{"formula": "rhombohedral Al3La2Li", "sg": "R-3m, No. 166", "xc": "r²SCAN", "states at the Fermi level per eV per atom of its element (La 5d)": 0.70, "states at the Fermi level per eV per atom of its element (La 4f)": 0.088, "states at the Fermi level per eV per atom of its element (Al 3p)": 0.34}